DFT results

PBEsol run on CsRb2BiO4 (cesium rubidium bismuth oxide) (I-42m) (remark: doubtful) finished: hole effective mass (harmonic mean over directions) = 3.732 m_0
PET-OMat-S (machine-learned potential) run on Sn2Pb9Si5 (tin lead silicide) (R3m) finished: V/N = 29.4 Å³ per atom
PBEsol run on Cs2LuScSe4 (cesium lutetium scandium selenide) (R-3m) (remark: without LO-TO splitting) finished: maximum zone-center phonon frequency (no LO-TO splitting) = 266 cm⁻¹
r2SCAN+SOC run on Sc6PtSe2 (P-62m) finished: E_f = -1.09 eV/atom